Computed values

| Compound | Case | Functional | Remark | Result |
|---|---|---|---|---|
| hydroxylated α-Al2O3 (0001) facet with bridge-bonded OH at a surface concentration of 15.3/nm² | F atom (bonded to Ga; accepting an H bond from O; one of 3 alike) of intact adsorbed GaF3, coverage 0.73 × 10¹⁴ cm⁻² | r2SCAN on r2SCAN+rVV10 geometries | - | ground-state QTAIM charge of F -0.74 e; QTAIM charge of F in the presence of the core hole, including the hole's charge 0.03 e; increase in the adsorbate's Bader electron population with the core hole (an overestimate of the charge transfer) 0.15; initial-state ΔBE(F 1s) range across like atoms (max − min) 0.41 eV |
| fluorinated monoclinic HfO2(-111), with 18.3 F per nm² | surface F atom (bonded to Hf, and to Al of the adsorbate; 0.4 Å below the adsorbate-free surface's top heavy atom) beside reacted AlMe3 (split into CH3Al (on F) and C2H6 (with no bond to the surface)), coverage 0.76 per nm² | r2SCAN on r2SCAN+rVV10 geometries | the surface is metastable, as it has a lower form; other products may be lower; less sure, as electrons probably drifted into a level that the hole pulls down | QTAIM charge of F in the presence of the core hole, including the hole's charge -0.04 e |
| bare Si(100) slab with p(2×2) dimer buckling | F atom (bonded to Ta; F-Ta 1.88 Å; one of 3 alike) of intact adsorbed TaF5, coverage 0.85 × 10¹⁴ cm⁻² | r2SCAN on r2SCAN+rVV10 geometries | partly dissociated, with a bond stretched by over 18% | ground-state QTAIM charge of F -0.66 e |
| a-SiO2 with CH3 bonded to surface Si at 4.1 groups/nm² | F atom (bonded to Si of the surface) of reacted ClF3 (split into ClF (with no bond to the surface), CH3F (with CH3 from the slab, with no bond to the surface) and F (on Si)), coverage 0.69 × 10¹⁴ cm⁻² | r2SCAN on r2SCAN+rVV10 geometries | one small patch, and a learned potential made the glass; other products may be lower | ground-state QTAIM charge of F -0.82 e; QTAIM charge of F in the presence of the core hole, including the hole's charge 0.00 e; increase in the adsorbate's Bader electron population with the core hole (an overestimate of the charge transfer) 0.16 |